Calculated properties

At the PBEsol level, neutral antisite lead on the sulfur sublattice (Pb_{S}) in PbS2Ta [P63/mmc] (32-site supercell) shows a density of electronic states g(E) within roughly 0.4 eV on either side of the Fermi level of 0.382 states/eV per atom.
According to PBE, substitutional boron on the carbon site (B_{C}) in CSnZr2 MAX phase (1 out of 8) has a density of electronic states g(E) within roughly 0.4 eV on either side of the Fermi level of 0.358 states/eV per atom.
According to r2SCAN, LaNi2Si [R-3m] has a density of electronic states g(E) within roughly 0.4 eV on either side of the Fermi level of 0.672 states/eV per atom.
According to r2SCAN+D3(BJ)-ATM, substitutional boron on the carbon site (B_{C}) in vanadium aluminum carbide MAX phase [P63/mmc] (1 out of 8) has a density of electronic states g(E) within roughly 0.4 eV on either side of the Fermi level of 0.512 states/eV per atom.
At the PBE level, CrW3C2N2 [Fmm2] (under -2.4% of biaxial strain in the (001) plane (on the ordered crystal's own axes)) shows a density of electronic states g(E) within roughly 0.4 eV on either side of the Fermi level of 0.359 states/eV per atom.
At the LAK level, the neutral nickel vacancy (V_{Ni}) (4-fold site) in hexagonal dinickel phosphide (27-site supercell) shows a density of electronic states g(E) within roughly 0.4 eV on either side of the Fermi level of 0.489 states/eV per atom.
At the WC level, a neutral Cu interstitial in WSiC2 [P3m1] (36-atom cell) shows a density of electronic states g(E) within roughly 0.4 eV on either side of the Fermi level of 0.313 states/eV per atom.
At the PBEsol level, substitutional silver on the gold site (Ag_{Au}) in AuInTe2 [R3m] (1 out of 7) shows a density of electronic states g(E) within roughly 0.4 eV on either side of the Fermi level of 0.223 states/eV per atom.
At the LAK level, substitutional selenium on the nitrogen site (Se_{N}) (next to 4 Hf and 2 Nb) in Hf3N4Nb [Pm-3m] (dopant: Se, 25%) shows a density of electronic states g(E) within roughly 0.4 eV on either side of the Fermi level of 0.421 states/eV per atom.
According to PBEsol, AsIn4N3 [Pm-3m] (remark: doubtful) has a density of electronic states g(E) within roughly 0.4 eV on either side of the Fermi level of 0.237 states/eV per atom.
According to LDA, neutral antisite carbon on the silicon sublattice (C_{Si}) (next to 4 Ge) in CGe5Si2 [P3m1] (-0.5% biaxial strain in the (0001) plane of the ordered structure, 32-atom supercell) has a density of electronic states g(E) within roughly 0.4 eV on either side of the Fermi level of 0.130 states/eV per atom.
At the r2SCAN level, S substituting for Cl in a sheet of YCl (25% S) shows a density of electronic states g(E) within roughly 0.4 eV on either side of the Fermi level of 0.788 states/eV per atom.
According to PBEsol, substitutional phosphorus on the carbon site (P_{C}) in CHf2N [R-3m] (dopant: P, 25%) has a density of electronic states g(E) within roughly 0.4 eV on either side of the Fermi level of 0.248 states/eV per atom.
At the r2SCAN+rVV10 level, substitutional bromine on the sulfur site (Br_{S}) (site 1 of 4) in Mo3ReS8 [Pmm2] (dopant: Br, 3.12%) shows a density of electronic states g(E) within roughly 0.4 eV on either side of the Fermi level of 0.287 states/eV per atom.
At the PBE+D3(BJ) level, MoS4V [P-6m2] shows a density of electronic states g(E) within roughly 0.4 eV on either side of the Fermi level of 0.293 states/eV per atom, an electron spin polarization in an energy window around E_F of -19.14 % and a maximum local spin moment of 0.693 Bohr magnetons.
According to r2SCAN+D3(BJ), MoSeTe [Pm] has a density of electronic states g(E) within roughly 0.4 eV on either side of the Fermi level of 0.294 states/eV per atom.
According to PBEsol, substitutional zinc on the gallium site (Zn_{Ga}) (next to 3 As and 1 Sb) in AsGa3Sb2 [P3m1] (1 out of 12) has a density of electronic states g(E) within roughly 0.4 eV on either side of the Fermi level of 0.139 states/eV per atom.
According to AM05, substitutional zinc on the tin site (Zn_{Sn}) in A15 niobium-tin (dopant: Zn, 25%) has a density of electronic states g(E) within roughly 0.4 eV on either side of the Fermi level of 1.253 states/eV per atom.
According to r2SCAN, InLiN4Ta2 [F222] has a density of electronic states g(E) within roughly 0.4 eV on either side of the Fermi level of 0.254 states/eV per atom.
According to WC, Al2C6Ta7Ti [P3m1] has a density of electronic states g(E) within roughly 0.4 eV on either side of the Fermi level of 0.254 states/eV per atom.
At the r2SCAN level, the neutral aluminum vacancy (V_{Al}) (5-fold site) in Al4Sr [I4/mmm] (25-site supercell) shows a density of electronic states g(E) within roughly 0.4 eV on either side of the Fermi level of 0.292 states/eV per atom.
According to r2SCAN+D3(BJ), MoN3W2 [Cm] has a density of electronic states g(E) within roughly 0.4 eV on either side of the Fermi level of 0.505 states/eV per atom.
According to PBE, Al2PdPt [P4/mmm] has a density of electronic states g(E) within roughly 0.4 eV on either side of the Fermi level of 0.341 states/eV per atom.
At the PBE level, substitutional antimony on the zirconium site (Sb_{Zr}) in K2O6WZr [P4/mmm] (1 out of 4) shows a density of electronic states g(E) within roughly 0.4 eV on either side of the Fermi level of 0.030 states/eV per atom.
According to r2SCAN, substitutional arsenic on the antimony site (As_{Sb}) in gold diantimonide [Pa-3] (1 out of 16) has a density of electronic states g(E) within roughly 0.4 eV on either side of the Fermi level of 0.400 states/eV per atom.
At the LDA level, substitutional arsenic on the selenium site (As_{Se}) in ordered Zr0.5Ti0.5S1.5Se0.5 [P3m1] (1 out of 4) shows a density of electronic states g(E) within roughly 0.4 eV on either side of the Fermi level of 0.353 states/eV per atom.
At the r2SCAN level, Zn substituting for Al (next to 8 Al and 4 W) in NbWAl6 [P4/mmm] (2.08% Zn) shows a density of electronic states g(E) within roughly 0.4 eV on either side of the Fermi level of 0.349 states/eV per atom.
According to PW91, neutral antisite sulfur on the tellurium sublattice (S_{Te}) (9-fold site) in PdPtS2Te2 [Pm] (24-site supercell) has a density of electronic states g(E) within roughly 0.4 eV on either side of the Fermi level of 0.341 states/eV per atom.
According to r2SCAN+D3(BJ), a neutral bismuth self-interstitial (Bi_{i}) in C15 Bi2Cs (24-site supercell) (remark: doubtful) has a density of electronic states g(E) within roughly 0.4 eV on either side of the Fermi level of 0.421 states/eV per atom.
According to PBE, the neutral strontium vacancy (V_{Sr}) in perovskite strontium chromite (40-site supercell) (remark: doubtful) has a density of electronic states g(E) within roughly 0.4 eV on either side of the Fermi level of 0.568 states/eV per atom and an electron spin polarization in an energy window around E_F of 0.47 %.
At the PBE level, substitutional copper on the silver site (Cu_{Ag}) in AgAl4Ni2Ru [P4/mmm] (1 out of 4) shows a density of electronic states g(E) within roughly 0.4 eV on either side of the Fermi level of 0.432 states/eV per atom.
At the PBE level, substitutional indium on the tin site (In_{Sn}) (next to 3 Co and 3 Cu) in AuCoCu2Sn4 [P3m1] (dopant: In, 6.25%) shows a density of electronic states g(E) within roughly 0.4 eV on either side of the Fermi level of 0.509 states/eV per atom.